Computed values

crystal, symmetry, case, method, remark, result
reaction Si2* → 2 Si* on Si-terminated PtSi(011) (axes b < a < c), -, -, harmonic transition-state theory on optB88-vdW//rev-vdW-DF2, the same calculation in rev-vdW-DF2 missed its lab check on barriers, "decadic logarithm of the forward rate coefficient in s⁻¹ at 200 °C 6.8; decadic logarithm of the forward rate coefficient in s⁻¹ at 300 °C 7.9; decadic logarithm of the forward rate coefficient in s⁻¹ at 400 °C 8.6; log10 of the reverse rate coefficient in s⁻¹ per surface site at 300 °C, for unit coverages of the reacting species 10.1"
gas-phase reaction In(NMe2)3 → InH(NMe2)2 + MeN=CH2, -, -, PBE0-D3(BJ), -, absolute wavenumber of the transition state's imaginary normal mode 822 1/cm; transition-state C-H bond length (bond being broken) 1.633 Å; transition-state In-N bond length (bond being broken) 2.270 Å; In···H separation in the TS structure for the nascent bond 1.931 Å
LaPtAl, "Pnma, #62", "r2SCAN structure, axes b < a < c", DFT-HSE06, -, "ballistic-limit conductance per cross-sectional area, current crossing the (001) plane 0.189 ×10¹⁵ S/m²; ballistic-limit conductance per cross-sectional area, current crossing the (100) plane 0.232 ×10¹⁵ S/m²; ballistic-limit conductance per cross-sectional area, current crossing the (010) plane 0.240 ×10¹⁵ S/m²; ballistic-limit conductance per cross-sectional area, current crossing the (110) plane 0.257 ×10¹⁵ S/m²; ballistic-limit conductance per cross-sectional area, current crossing the (101) plane 0.221 ×10¹⁵ S/m²; ballistic-limit conductance per cross-sectional area, current crossing the (011) plane 0.232 ×10¹⁵ S/m²"
MgO, Fm-3m, Cr on Mg's site, r2SCAN with HSE06 band edges, less sure for a partly filled d or f shell; the host's gap may be too narrow; this method missed its lab check, (2+/1+) defect level above the top of the valence band 0.98 eV; (2+/1+) defect level below the bottom of the conduction band 5.56 eV; (1+/0) defect level above the top of the valence band 4.84 eV; (1+/0) defect level below the bottom of the conduction band 1.70 eV
gaseous CoO⁻, -, "quintet, anion of: cobalt monoxide", ωB97X-D3(BJ), a ground state's spin is unsure, distance between the cobalt and oxygen atoms 1.666 Å
gas-phase dissociative electron attachment e⁻ + WCl5(PMe3) → WCl4(PMe3)⁻ + Cl, -, -, PBE0-D3(BJ)//ωB97X-D3(BJ), not checked against measurements, thermochemical onset at 0 K 0.70 eV
alpha-quartz SiO2(0001) bearing 9.7 geminal silanol groups per square nanometer, -, "N atom (in C11H25HfN3; bonded to H, 2 C and Hf; donating an H bond to O; N-C 1.47 to 1.48 Å, N-Hf 2.31 Å) of reacted HfCp(NMe2)3 (turned into C11H25HfN3 (with H2 from the slab, on O)), coverage 0.70 per nm²", PBEsol ΔSCF on r2SCAN+rVV10 geometries, not checked against measurements; other products may be lower, N 1s BE shift with respect to N attached to 2 C and one Hf in the free CpHf(NMe2)3 molecule 2.49 eV
Si–N bond cleavage by aqueous OH⁻ in the silicon nitride cluster model Si(NHSiH3)(NH2)2-NH2, -, "3 further explicit waters, etchant at 1 mol/L, associative path", DLPNO-CCSD(T)/CBS//B3LYP-D4 plus ωB97M-V/SMD solvation, this method missed its lab check, "relative Gibbs energy of the pre-reactive complex (25 °C, separated reactants as zero) 30.2 kJ/mol; first transition-state free energy referenced to the reactants at infinite separation (silicon–oxygen bond formation, 25 °C) 66.7 kJ/mol; Gibbs energy change from the separated reactants to the first intermediate (adduct) at 25 °C 36.5 kJ/mol; G(TS2) − G(separated reactants) for H transfer at 25 °C 40.9 kJ/mol; relative free energy at 25 °C of the adduct formed as the second intermediate, with the sum of the isolated reactants set to zero 21.5 kJ/mol; G(product complex) − G(separated reactants) at 25 °C -34.0 kJ/mol"
Σ25 (710)[001] symmetric tilt grain boundary in fcc Ir, -, -, DFT-r2SCAN, -, minimum Ir–Ir separation 2.36 Å
rock salt Al0.83Sc0.17N with In on 4.17% of the cation sites, -, "stress-free, one quasi-random Al38Sc8In2N48 cell", HSE06 on r2SCAN+rVV10 geometries, this method missed its lab check, calculated band gap (counting any defect levels) 3.5 eV
SiBr2Cl2 on the Si-terminated (10-12) surface of TaSi2, -, -, r2SCAN+rVV10//rev-vdW-DF2, the same calculation in rev-vdW-DF2 missed its lab check on binding energies, harmonic free energy of adsorption at 10 Pa and 200 °C 0.82 eV; harmonic free energy of adsorption at 10 Pa and 300 °C 1.07 eV; harmonic free energy of adsorption at 10 Pa and 400 °C 1.33 eV
ion-pair production in the gas phase (e + GeH2Br → GeHBr⁺ + H⁻ + e), -, -, r2SCAN-D4//ωB97X-D3(BJ), not checked against measurements, thermochemical onset at 0 K 10.43 eV
clean NiAl(110) surface, -, "N atom (bonded to 2 C and Al, and to Al of the surface; one of 2 alike) of intact adsorbed Al(NMe2)3, coverage 1.08 per nm²", RPBE ΔSCF on r2SCAN+rVV10 geometries, "its lab check passed, but had no case like this", nitrogen 1s electron binding energy below the Fermi level after calibration against a single experimental peak 398.52 eV
hydroxylated monoclinic ZrO2(-111) (4.5 bridging OH per nm²) with adsorbed MoOCl4, -, "coverage 0.75 per nm², intact", r2SCAN+rVV10, a bond of the surface opens, shortest bond length between an Cl atom of the adsorbate and an Zr atom of the surface 2.64 Å; shortest bond length between an Mo atom of the adsorbate and an O atom of the surface 2.06 Å; shortest H···O hydrogen-bond distance (surface O-H donor) 1.86 Å; largest change in d(Mo–Cl) from the free to the adsorbed molecule 0.314 Å; largest change in d(Mo–O) from the free to the adsorbed molecule 0.027 Å
BN, F-43m, "interstitial B, charge +1", DFT-r2SCAN, "such values missed their lab check, which had only other elements", "initial-state B 1s core-level binding energy shift relative to the pristine crystal for an atom 0.0 Å from the defect center -0.82 eV; initial-state B 1s core-level binding energy shift relative to the pristine crystal for an atom 1.4 Å from the defect center -0.82 eV; ΔEB(B 1s) relative to the perfect crystal (initial state, mean of 4 atoms 2.2 Å from the defect centre) 0.76 eV; initial-state B 1s core-level binding energy shift relative to the pristine crystal for an atom 2.6 Å from the defect center 0.97 eV; ΔEB(B 1s) relative to the perfect crystal (initial state, mean of 3 atoms 2.7 Å from the defect centre) 0.97 eV"
"a-Si2N2O surface (1.7 NH2 nm⁻², 3.4 OH nm⁻², 3.4 NH nm⁻²)", -, "band of the bend of NH bonded to two Si (mixed with the antisymmetric Si-N stretch of NH bonded to two Si; 4 modes per cell), 1.2 nm² cell", DFT-PBEsol, "not checked against measurements; one small patch, and a learned potential made the glass", IR intensity per cell with the field normal to the surface 59 km/mol
HCO adsorbed on CsCl-type RuSi(110) with Ru/Si termination, -, -, rev-vdW-DF2, -, adsorbate net charge from Bader charge analysis -0.36 e; work function change upon adsorption at one adsorbate per 0.97 nm² -0.16 eV; highest harmonic vibrational frequency of the adsorbate 2844 1/cm
non-crystalline InGaZnO4 carrying 6.9 OH per nm² of surface, -, "surface In atom (bonded to 4 O, and to O of the adsorbate; 1.4 Å below the adsorbate-free surface's top heavy atom) beside reacted CO2 (turned into CHO3 (with OH from the slab, on In and Zn)), coverage 0.86 per nm²", r2SCAN+rVV10, "one small patch, and a learned potential made the glass; the surface is metastable, as it has a lower form; other products may be lower", smallest bonded In–O distance 2.02 Å; maximum In–O bond length 2.17 Å; bond length between surface In and adsorbate O 2.14 Å
amorphous HfO2 slab terminated by 6.7 F per nm², -, "reaction aniline → NHPh* + H* (by N-H scission), 1.19 nm² cell, gas at 10 Pa", transition-state theory on rev-vdW-DF2//r2SCAN+rVV10, this method missed its lab check on sticking probabilities; one patch of a glass that a learned potential made; the slab has a lower form; with estimated vibrations, base-10 logarithm of the reverse rate coefficient in s⁻¹ at 250 °C 12.3
the reaction Co(EtCp)2(g) + AlI3(g) + 5 H2(g) → CoAl(s) + 7 C2H4(g) + 3/2 I2(g), -, -, r2SCAN+rVV10//rev-vdW-DF2, "this method missed its lab check, putting depositions too far uphill", ΔEel for the reaction 3.92 eV; reaction Gibbs energy at 200 °C with all gaseous species at partial pressures of 1 bar 2.60 eV; reaction Gibbs energy at 300 °C with all gaseous species at partial pressures of 1 bar 2.23 eV; reaction Gibbs energy at 400 °C with all gaseous species at partial pressures of 1 bar 1.88 eV
single Zn adatom on a free-standing pristine GaSe monolayer, -, -, rev-vdW-DF2 on r2SCAN+rVV10 geometries, the same calculation in r2SCAN+rVV10 missed its lab check, "E_bind at the most favourable binding site, free-atom reference, positive when bound 0.11 eV; energy at the penetration transition state, referenced to the free atom 2.07 eV"
gas-phase dissociation 4-CF3C6H4NH2⁺ → C7H6F2N⁺ (SMILES Nc1ccc([C](F)F)cc1) + F, -, parent molecule: 4-(trifluoromethyl)aniline, ωB97M-V//ωB97X-D3(BJ), not checked against measurements, dissociation energy D_0 3.05 eV
anatase TiO2, -, "(001) film at -1% biaxial strain, space group I41/amd, the ideal anatase cell's axes a ≤ b, single domain at 0 K and fixed strain", DFT-PBEsol, the same calculation in r2SCAN+rVV10 missed its lab check, out-of-plane εr between E = −1 and +1 MV/cm 29.5; P_ind normal to the film (E = 1 MV/cm) 2.52 μC/cm2; energy density ∫E dP on charging to 1 MV/cm along the surface normal 1.25 J/cm³
single W adatom on the Mo(100) surface, -, -, transition-state theory on RPBE with PBEsol's prefactor, the same calculation in r2SCAN+rVV10 missed its lab check on barriers, hop frequency per pathway in the easiest direction at 25 °C 1.9e-24 s⁻¹; hop frequency per pathway in the easiest direction at 100 °C 3.4e-17 s⁻¹; hop frequency per pathway in the easiest direction at 250 °C 6.7e-09 s⁻¹; hop frequency per pathway in the easiest direction at 400 °C 0.00026 s⁻¹